Task: estimate the r²SCAN result for BC<sub>3</sub>Y<sub>3</sub> in Cmcm.
Answer: ρλ product along the least favorable axis 84.6 ×10⁻¹⁶ Ω m²

Task: estimate the r²SCAN result for BNi<sub>4</sub>Zn in Immm.
Answer: ρλ product along the least favorable axis 17.1 ×10⁻¹⁶ Ω m²

Q: What does r²SCAN give for Ag<sub>3</sub>PdY<sub>2</sub> in Pmm2?
A: The ρλ product along the least favorable axis is 20.2 ×10⁻¹⁶ Ω m².

Task: estimate the r2SCAN+rVV10 result for In8GaBi6 in R-3.
Answer: ρλ product along the least favorable axis 29.5 ×10⁻¹⁶ Ω m²

Task: estimate the r²SCAN result for Sr2Ni3PdSn4 in P-4m2.
Answer: ρλ product along the least favorable axis 31.5 ×10⁻¹⁶ Ω m²

Task: estimate the r²SCAN result for Au<sub>6</sub>GaSr in R-3m.
Answer: ρλ product along the least favorable axis 91.1 ×10⁻¹⁶ Ω m²

Q: What does r²SCAN give for Au<sub>2</sub>Sn<sub>2</sub>Sr in I4/mmm?
A: The ρλ product along the least favorable axis is 15.6 ×10⁻¹⁶ Ω m².

Q: What does r²SCAN give for Ni3Zn5 in I4/mmm?
A: The ρλ product along the least favorable axis is 13.5 ×10⁻¹⁶ Ω m².

Q: What does r²SCAN give for HfMgPt<sub>4</sub>Zn<sub>2</sub> in P4/mmm?
A: The ρλ product along the least favorable axis is 41.6 ×10⁻¹⁶ Ω m².

Task: estimate the r2SCAN+rVV10 result for Ba6Te3SeBr2 in C2/m.
Answer: ρλ product along the least favorable axis 37.6 ×10⁻¹⁶ Ω m²

Q: What does r²SCAN give for Y3AuZn8 in R3m?
A: The ρλ product along the least favorable axis is 26.5 ×10⁻¹⁶ Ω m².

Q: What does r²SCAN give for Mg3Ag4Ga2 in C2/m?
A: The ρλ product along the least favorable axis is 18.2 ×10⁻¹⁶ Ω m².

Q: What does r²SCAN give for FeMoNb<sub>6</sub> in I4/mmm?
A: The ρλ product along the least favorable axis is 14.5 ×10⁻¹⁶ Ω m².

Q: What does r²SCAN give for CaMg<sub>4</sub>Pd<sub>2</sub> in P4<sub>2</sub>/mnm?
A: The ρλ product along the least favorable axis is 14.4 ×10⁻¹⁶ Ω m².

Task: estimate the r²SCAN result for Cu<sub>15</sub>Zn in P4/mmm.
Answer: ρλ product along the least favorable axis 7.56 ×10⁻¹⁶ Ω m²

Task: estimate the r²SCAN result for CoTaV in Amm2.
Answer: ρλ product along the least favorable axis 33.3 ×10⁻¹⁶ Ω m²

Task: estimate the r²SCAN result for Pt<sub>5</sub>Se<sub>4</sub> in P2<sub>1</sub>/c.
Answer: ρλ product along the least favorable axis 28.9 ×10⁻¹⁶ Ω m²

Q: What does r²SCAN give for tetragonal Li2PaPd5 in I4/mmm, no. 139?
A: The ρλ product along the least favorable axis is 37.5 ×10⁻¹⁶ Ω m².

Task: estimate the r²SCAN result for Ga<sub>2</sub>Mn<sub>2</sub>Si in P-3m1.
Answer: ρλ product along the least favorable axis 21.1 ×10⁻¹⁶ Ω m² and spin polarization P of the electric current 28 %

Task: estimate the r²SCAN result for Ti5Co4In in P4/mmm.
Answer: ρλ product along the least favorable axis 34.2 ×10⁻¹⁶ Ω m² and spin polarization P of the electric current 46 %

Q: What does r²SCAN give for AgLa<sub>2</sub>Rh<sub>4</sub>Sn<sub>3</sub> in P-4m2?
A: The ρλ product along the least favorable axis is 33.4 ×10⁻¹⁶ Ω m².

Task: estimate the r²SCAN result for Cr<sub>3</sub>N in C222<sub>1</sub>.
Answer: ρλ product along the least favorable axis 87.0 ×10⁻¹⁶ Ω m²

Task: estimate the r2SCAN+rVV10 result for LaS<sub>4</sub>Sn<sub>2</sub> in Cmcm.
Answer: ρλ product along the least favorable axis 57.4 ×10⁻¹⁶ Ω m²

Q: What does r2SCAN+rVV10 give for PtTa<sub>2</sub>Te<sub>6</sub> in C2/m?
A: The ρλ product along the least favorable axis is 112 ×10⁻¹⁶ Ω m².

Q: What does r²SCAN give for MgNb4Rh5 in P4/mmm?
A: The ρλ product along the least favorable axis is 9.91 ×10⁻¹⁶ Ω m².

Task: estimate the r2SCAN+U+rVV10 result for Ag<sub>2</sub>Br<sub>8</sub>MnSr in P2/m.
Answer: ρλ product along the least favorable axis 254 ×10⁻¹⁶ Ω m² and spin polarization P of the electric current 99 %

Task: estimate the r²SCAN result for CoGa<sub>4</sub>Y in Pmma.
Answer: ρλ product along the least favorable axis 46.2 ×10⁻¹⁶ Ω m²

Q: What does r²SCAN give for Bi<sub>3</sub>Rh<sub>2</sub> in R-3c?
A: The ρλ product along the least favorable axis is 34.3 ×10⁻¹⁶ Ω m².

Task: estimate the r2SCAN+rVV10 result for Bi<sub>2</sub>Sb<sub>3</sub>TeY<sub>6</sub> in C2/m.
Answer: ρλ product along the least favorable axis 45.5 ×10⁻¹⁶ Ω m²

Q: What does r²SCAN give for RhY<sub>3</sub>Zn in Fmmm?
A: The ρλ product along the least favorable axis is 38.5 ×10⁻¹⁶ Ω m².

Q: What does r²SCAN give for Co<sub>2</sub>Fe<sub>3</sub>Ga<sub>3</sub> in R3m?
A: The ρλ product along the least favorable axis is 19.6 ×10⁻¹⁶ Ω m² and the spin polarization P of the electric current is 79 %.

Q: What does r²SCAN give for In2GaSn3 in C2/m?
A: The ρλ product along the least favorable axis is 11.5 ×10⁻¹⁶ Ω m².